Computed values

AlNb3 [No. 223], isolated 1.01 nm thick (110) slab, 11-atomic-layer slab, both surfaces Nb-terminated, unrelaxed spacing of 0.92 Å to the subsurface Al layer, T = 300 K, transport along [1-10] / RPBE on rescaled r2SCAN geometries (remark: not checked against measurements; functionals differ widely on its moments) / ballistic electrical conductance per unit transverse length: 8.35 G₀/nm / ballistic electrical conductance divided by cross-section area: 0.635 ×10¹⁵ S/m² / Sharvin conductance per unit area relative to the bulk value: 0.642 / ratio of electrical conductivity to that of the bulk for a common constant relaxation time: 0.500
Re [No. 194], isolated 1.9 nm thick (10-11) slab, 18-atomic-layer slab, Re termination on both sides, each cut 0.35 Å above the adjacent layer, 300 K, current ∥ [1-210] / r2SCAN meta-GGA (remark: not checked against measurements) / ballistic electrical conductance per unit transverse length: 23.2 G₀/nm / ballistic electrical conductance divided by cross-section area: 0.948 ×10¹⁵ S/m² / Sharvin conductance per unit area relative to the bulk value: 0.853 / ratio of electrical conductivity to that of the bulk for a common constant relaxation time: 0.628